HSE06 on r²SCAN geometries gives an O atom (neighbours Ga at 1.84 Å (which has 4 O), Ga at 1.88 Å (3 O), Zn at 1.97 Å (4 O); 3.0 Å from the defect) at an O vacancy holding one H (charge 0; as H on metal; the missing O was bonded to 1 Ga and 3 Zn; nearest metals Zn at 1.6 Å, Ga at 1.8 Å, Zn at 2.2 Å, Zn at 2.7 Å and Zn at 3.5 Å) in amorphous multicomponent oxide with In, Ga and Zn cations in a mole ratio of 1:3:6 (remark: not checked against measurements; a learned potential made the glass; this form is never the stable one in HSE06) an A_iso(¹⁷O) of -40.3 MHz, a smallest-magnitude ¹⁷O A-tensor principal component of -32.3 MHz, a ¹⁷O hyperfine coupling Ayy (intermediate-magnitude principal value) of -32.6 MHz and a ¹⁷O hyperfine coupling Azz (largest-magnitude principal value) of -56.0 MHz.

LAK on r²SCAN geometries gives an O atom (neighbours Ga at 1.86 Å (which has 4 O), Ga at 1.87 Å (3 O), Zn at 2.00 Å (4 O); 3.33 Å from the defect) at an O vacancy holding one H (charge 0; as H on metal; the missing O was bonded to 1 Ga and 2 Zn; nearest metals Zn at 1.7 Å, Ga at 1.8 Å, Zn at 2.1 Å, Zn at 3.1 Å and Zn at 3.2 Å) in amorphous multicomponent oxide with In, Ga and Zn cations in a mole ratio of 1:1:4 (remark: not checked against measurements; a learned potential made the glass; it may ionize in a larger cell; this form is never the stable one in HSE06) an A_iso(¹⁷O) of -62.2 MHz, a smallest-magnitude ¹⁷O A-tensor principal component of -49.8 MHz, a ¹⁷O hyperfine coupling Ayy (intermediate-magnitude principal value) of -50.3 MHz and a ¹⁷O hyperfine coupling Azz (largest-magnitude principal value) of -86.3 MHz.

HSE06 on r²SCAN geometries gives an O atom (neighbours Ga at 1.83 Å (which has 3 O), Ga at 1.95 Å (5 O), In at 2.23 Å (6 O); 2.86 Å from the defect) at an O vacancy (charge +1; the missing O was bonded to 2 In and 1 Ga; nearest metals Ga at 1.8 Å, In at 2.1 Å, In at 2.3 Å, In at 3.2 Å and Ga at 3.3 Å) in amorphous oxide of In and Ga in the atomic ratio 2:1 (remark: not checked against measurements; a learned potential made the glass; the structure isn't a minimum in HSE06; it may ionize in a larger cell; this form is never the stable one in HSE06) an A_iso(¹⁷O) of -67.5 MHz, a smallest-magnitude ¹⁷O A-tensor principal component of -56.3 MHz, a ¹⁷O hyperfine coupling Ayy (intermediate-magnitude principal value) of -57.0 MHz and a ¹⁷O hyperfine coupling Azz (largest-magnitude principal value) of -89.2 MHz.

LAK on r²SCAN geometries predicts that an O atom (neighbours Ga at 1.85 Å (which has 4 O), In at 2.10 Å (6 O), In at 2.18 Å (3 O); 3.72 Å from the defect) at an O vacancy holding one H (charge 0; as H on metal; the missing O was bonded to 1 In, 1 Ga and 1 Zn; nearest metals In at 2.1 Å, Zn at 2.1 Å, Ga at 3.0 Å, Ga at 3.5 Å and Zn at 3.7 Å) in low-density a-InGaZnO4 model with ρ = 4.75 g·cm⁻³ (remark: not checked against measurements; a learned potential made the glass; this form is never the stable one in HSE06) has an A_iso(¹⁷O) of -74.7 MHz, a smallest-magnitude ¹⁷O A-tensor principal component of -64.4 MHz, a ¹⁷O hyperfine coupling Ayy (intermediate-magnitude principal value) of -64.6 MHz and a ¹⁷O hyperfine coupling Azz (largest-magnitude principal value) of -95.2 MHz.

LAK on r²SCAN geometries predicts that an O atom (neighbours Ga at 1.89 Å (which has 5 O), Zn at 2.01 Å (4 O), In at 2.20 Å (5 O), In at 2.21 Å (5 O); 2.87 Å from the defect) at an O vacancy with one H 2.9 Å away (charge 0; as H on metal; the missing O was bonded to 3 In; the metals nearest to the vacant site are In at 2.1 Å, In at 2.5 Å, In at 2.6 Å, Ga at 2.7 Å and Ga at 3.1 Å) in amorphous multicomponent oxide with In, Ga and Zn cations in a mole ratio of 2:1:3 (remark: not checked against measurements; a learned potential made the glass; the structure isn't a minimum in HSE06; it may ionize in a larger cell; this form is never the stable one in HSE06) has an A_iso(¹⁷O) of -62.1 MHz, a smallest-magnitude ¹⁷O A-tensor principal component of -51.3 MHz, a ¹⁷O hyperfine coupling Ayy (intermediate-magnitude principal value) of -51.7 MHz and a ¹⁷O hyperfine coupling Azz (largest-magnitude principal value) of -83.3 MHz.

LAK on r²SCAN geometries gives an O atom (neighbours In at 2.16 Å (which has 4 O), In at 2.31 Å (6 O), In at 2.33 Å (5 O), In at 2.59 Å (5 O), In at 2.62 Å (5 O); 2.99 Å from the defect) at an O vacancy (charge +1; the missing O was bonded to 3 In; nearest metals In at 2.2 Å, In at 2.3 Å, In at 2.8 Å, Zn at 3.6 Å and In at 3.7 Å) in amorphous multicomponent oxide with In, Ga and Zn cations in a mole ratio of 10:1:1 (remark: not checked against measurements; a learned potential made the glass; it may ionize in a larger cell; this form is never the stable one in HSE06) an A_iso(¹⁷O) of -82.0 MHz, a smallest-magnitude ¹⁷O A-tensor principal component of -67.0 MHz, a ¹⁷O hyperfine coupling Ayy (intermediate-magnitude principal value) of -67.0 MHz and a ¹⁷O hyperfine coupling Azz (largest-magnitude principal value) of -111 MHz.

HSE06 on r²SCAN geometries predicts that an O atom (neighbours Zn at 1.91 Å (which has 3 O), In at 2.23 Å (6 O), In at 2.24 Å (6 O); 2.44 Å from the defect) at an O vacancy with one H 3.3 Å away (charge 0; as H on metal; the missing O was bonded to 1 In, 1 Ga and 1 Zn; the metals nearest to the vacant site are In at 1.7 Å, Zn at 2.1 Å, In at 2.2 Å, Ga at 3.4 Å and In at 3.5 Å) in amorphous In-Ga-Zn oxide (In:Ga:Zn = 2:1:2) (remark: not checked against measurements; a learned potential made the glass; this form is never the stable one in HSE06) has an A_iso(¹⁷O) of -24.6 MHz, a smallest-magnitude ¹⁷O A-tensor principal component of -16.1 MHz, a ¹⁷O hyperfine coupling Ayy (intermediate-magnitude principal value) of -16.4 MHz and a ¹⁷O hyperfine coupling Azz (largest-magnitude principal value) of -41.4 MHz.

HSE06 on r²SCAN geometries gives an O atom (neighbours Ga at 1.90 Å (which has 5 O), Ga at 1.90 Å (4 O), In at 2.09 Å (4 O); 4.33 Å from the defect) at an O vacancy holding one H (charge 0; as H on metal; the missing O was bonded to 1 In and 3 Zn; nearest metals Zn at 2.0 Å, Zn at 2.0 Å, In at 2.2 Å, Zn at 2.8 Å and In at 3.0 Å) in amorphous multicomponent oxide with In, Ga and Zn cations in a mole ratio of 3:1:1 (remark: not checked against measurements; a learned potential made the glass; it may ionize in a larger cell; this form is never the stable one in HSE06) an A_iso(¹⁷O) of -75.7 MHz, a smallest-magnitude ¹⁷O A-tensor principal component of -67.7 MHz, a ¹⁷O hyperfine coupling Ayy (intermediate-magnitude principal value) of -68.3 MHz and a ¹⁷O hyperfine coupling Azz (largest-magnitude principal value) of -91.2 MHz.

DFT-r2SCAN gives an O atom (neighbours Ga at 1.87 Å (which has 3 O), Zn at 1.92 Å (4 O), Zn at 2.02 Å (4 O), Zn at 2.17 Å (5 O); 3.15 Å from the defect) at an O vacancy holding one H (charge 0; as H on metal; the missing O was bonded to 2 Ga and 1 Zn; nearest metals Ga at 1.7 Å, Ga at 2.0 Å, Zn at 2.1 Å, Zn at 2.5 Å and Zn at 3.4 Å) in amorphous oxide of Ga and Zn in the atomic ratio 1:2 (remark: not checked against measurements; a learned potential made the glass; this form is never the stable one in HSE06) an A_iso(¹⁷O) of -44.9 MHz, a smallest-magnitude ¹⁷O A-tensor principal component of -36.2 MHz, a ¹⁷O hyperfine coupling Ayy (intermediate-magnitude principal value) of -36.3 MHz and a ¹⁷O hyperfine coupling Azz (largest-magnitude principal value) of -62.3 MHz.

LAK on r²SCAN geometries gives an O atom (neighbours Ga at 1.87 Å (which has 4 O), Zn at 1.94 Å (3 O), Zn at 2.11 Å (4 O), In at 2.26 Å (5 O); 2.51 Å from the defect) at an O vacancy with one H 2.1 Å away (charge 0; as H on metal; the missing O was bonded to 1 In, 1 Ga and 2 Zn; the metals nearest to the vacant site are Zn at 1.6 Å, Zn at 1.9 Å, In at 2.2 Å, Ga at 3.0 Å and Ga at 3.5 Å) in amorphous multicomponent oxide with In, Ga and Zn cations in a mole ratio of 1:1:2 (remark: not checked against measurements; a learned potential made the glass; it may ionize in a larger cell; this form is never the stable one in HSE06) an A_iso(¹⁷O) of -28.2 MHz, a smallest-magnitude ¹⁷O A-tensor principal component of -22.7 MHz, a ¹⁷O hyperfine coupling Ayy (intermediate-magnitude principal value) of -22.9 MHz and a ¹⁷O hyperfine coupling Azz (largest-magnitude principal value) of -38.9 MHz.

HSE06 on r²SCAN geometries predicts that an O atom (neighbours Ga at 1.89 Å (which has 3 O), Zn at 2.01 Å (4 O), Zn at 2.03 Å (4 O), Zn at 2.03 Å (4 O); 3.18 Å from the defect) at an O vacancy holding one H (charge 0; as H on metal; the missing O was bonded to 2 Ga and 1 Zn; nearest metals Ga at 1.8 Å, Ga at 1.8 Å, Zn at 1.9 Å, Zn at 3.3 Å and Zn at 3.4 Å) in amorphous oxide of Ga and Zn in the atomic ratio 1:5 (remark: not checked against measurements; a learned potential made the glass; it may ionize in a larger cell; this form is never the stable one in HSE06) has an A_iso(¹⁷O) of -48.6 MHz, a smallest-magnitude ¹⁷O A-tensor principal component of -37.2 MHz, a ¹⁷O hyperfine coupling Ayy (intermediate-magnitude principal value) of -37.8 MHz and a ¹⁷O hyperfine coupling Azz (largest-magnitude principal value) of -70.7 MHz.

HSE06 on r²SCAN geometries predicts that an O atom (neighbours Ga at 1.85 Å (which has 3 O), In at 2.04 Å (6 O), In at 2.28 Å (6 O); 3.04 Å from the defect) at an O vacancy holding one H (charge 0; as H on metal; the missing O was bonded to 2 In, 1 Ga and 1 Zn; nearest metals Zn at 1.9 Å, Ga at 2.0 Å, In at 2.5 Å, In at 3.0 Å and In at 3.6 Å) in amorphous multicomponent oxide with In, Ga and Zn cations in a mole ratio of 3:2:1 (remark: not checked against measurements; a learned potential made the glass; it may ionize in a larger cell; this form is never the stable one in HSE06) has an A_iso(¹⁷O) of -70.5 MHz, a smallest-magnitude ¹⁷O A-tensor principal component of -62.5 MHz, a ¹⁷O hyperfine coupling Ayy (intermediate-magnitude principal value) of -63.2 MHz and a ¹⁷O hyperfine coupling Azz (largest-magnitude principal value) of -85.6 MHz.

DFT-r2SCAN predicts that an O atom (neighbours Ga at 1.77 Å (which has 3 O), Ga at 1.93 Å (5 O), Ga at 2.08 Å (5 O); 2.64 Å from the defect) at an O vacancy (charge +1; the missing O was bonded to 2 Ga and 1 Zn; nearest metals Ga at 1.7 Å, Ga at 1.7 Å, Zn at 2.1 Å, Zn at 3.6 Å and Zn at 3.8 Å) in amorphous oxide of Ga and Zn in the atomic ratio 2:1 (remark: not checked against measurements; a learned potential made the glass; this form is never the stable one in HSE06) has an A_iso(¹⁷O) of -20.2 MHz, a smallest-magnitude ¹⁷O A-tensor principal component of -6.0 MHz, a ¹⁷O hyperfine coupling Ayy (intermediate-magnitude principal value) of -6.7 MHz and a ¹⁷O hyperfine coupling Azz (largest-magnitude principal value) of -47.8 MHz.

DFT-r2SCAN gives an O atom (neighbours Zn at 1.97 Å (which has 4 O), In at 2.09 Å (5 O), In at 2.16 Å (4 O), In at 2.39 Å (6 O); 3.8 Å from the defect) at an O vacancy (charge +1; the missing O was bonded to 2 In, 1 Ga and 1 Zn; nearest metals Ga at 2.2 Å, Zn at 2.2 Å, In at 2.4 Å, In at 2.7 Å and In at 3.2 Å) in amorphous multicomponent oxide with In, Ga and Zn cations in a mole ratio of 2:1:1 (remark: not checked against measurements; a learned potential made the glass; this form is never the stable one in HSE06) an A_iso(¹⁷O) of -103 MHz, a smallest-magnitude ¹⁷O A-tensor principal component of -81.0 MHz, a ¹⁷O hyperfine coupling Ayy (intermediate-magnitude principal value) of -82.0 MHz and a ¹⁷O hyperfine coupling Azz (largest-magnitude principal value) of -145 MHz.

HSE06 on r²SCAN geometries gives an O atom (neighbours In at 2.15 Å (which has 6 O), In at 2.18 Å (4 O), In at 2.20 Å (5 O), In at 2.22 Å (6 O); 3.3 Å from the defect) at an O vacancy with one H 2.5 Å away (charge 0; as H on metal; the missing O was bonded to 3 In and 1 Zn; the metals nearest to the vacant site are In at 2.0 Å, In at 2.4 Å, In at 2.5 Å, In at 2.5 Å and Zn at 3.7 Å) in amorphous In-Zn oxide (In:Zn = 5:1) (remark: not checked against measurements; a learned potential made the glass; it may ionize in a larger cell; this form is never the stable one in HSE06) an A_iso(¹⁷O) of -43.8 MHz, a smallest-magnitude ¹⁷O A-tensor principal component of -35.4 MHz, a ¹⁷O hyperfine coupling Ayy (intermediate-magnitude principal value) of -35.6 MHz and a ¹⁷O hyperfine coupling Azz (largest-magnitude principal value) of -60.5 MHz.

DFT-r2SCAN gives an O atom (neighbours Zn at 1.87 Å (which has 3 O), Zn at 1.95 Å (3 O), Zn at 1.98 Å (4 O); 3.16 Å from the defect) at an O vacancy with one H 2.0 Å away (charge 0; as H on metal; the missing O was bonded to 4 Zn; the metals nearest to the vacant site are Zn at 1.9 Å, Zn at 1.9 Å, Zn at 2.3 Å, Zn at 2.4 Å and Zn at 3.4 Å) in amorphous oxide of In and Zn in the atomic ratio 1:5 (remark: not checked against measurements; a learned potential made the glass; it may ionize in a larger cell; this form is never the stable one in HSE06) an A_iso(¹⁷O) of -70.9 MHz, a smallest-magnitude ¹⁷O A-tensor principal component of -59.2 MHz, a ¹⁷O hyperfine coupling Ayy (intermediate-magnitude principal value) of -59.8 MHz and a ¹⁷O hyperfine coupling Azz (largest-magnitude principal value) of -93.5 MHz.